DFT-PBEsol run on Ta monomer on Ru(10-10) finished: distance to the nearest Ru atom (at its lowest site) = 2.45 Å, height above the clean surface's outermost atom (at its lowest site) = 1.38 Å, Bader charge (at its lowest site) = 0.86 e, magnitude of its Hirshfeld spin moment (at its lowest site) = 0.00 μB